Computed values

elementary step CH$_3$OH* → CH$_3$* + OH* on Ir(211) at an F precoverage of 12.8 nm⁻², simulation cell of 1.09 nm² in the surface plane by harmonic transition-state theory on RPBE//rev-vdW-DF2 (remark: the barrier may be far too high, as the path may not begin at the reactant's lowest pose) → log10(k$_1$/s⁻¹), forward step, T = 200 °C -10.4, log10(k$_1$/s⁻¹), forward step, T = 300 °C -6.3, log10(k$_1$/s⁻¹), forward step, T = 400 °C -3.4
the reaction Rh(CH3)(PF3)2* + H* → Rh(PF3)2* + CH4* on Rh(100) by harmonic transition-state theory on optB88-vdW//rev-vdW-DF2 (remark: the same calculation in rev-vdW-DF2 missed its lab check on barriers; a bond is so stretched that an adsorbate may be little more than its pieces; the barrier may be far too high, as the path may not begin at the reactant's lowest pose) → common logarithm of the rate constant of the forward reaction in s⁻¹ per site, at 200 °C and unit coverages 5.7, common logarithm of the rate constant of the forward reaction in s⁻¹ per site, at 300 °C and unit coverages 7.1, common logarithm of the rate constant of the forward reaction in s⁻¹ per site, at 400 °C and unit coverages 8.1
decomposition of HCOOH* to HCOO* + H* over Mo(321) in the presence of coadsorbed cyclopentadienyl (Cp) at 2.4 nm⁻², simulation cell of 1.67 nm² in the surface plane by harmonic transition-state theory on optB88-vdW//rev-vdW-DF2 (remark: the same calculation in rev-vdW-DF2 missed its lab check on clean surfaces' barriers; the layer has a lower arrangement that the search missed) → log10(k$_1$/s⁻¹), forward step, T = 200 °C 11.0, log10(k$_1$/s⁻¹), forward step, T = 300 °C 11.4, log10(k$_1$/s⁻¹), forward step, T = 400 °C 11.6, log10(k$_{rev}$/s⁻¹) at 300 °C, per site at unit coverages -0.8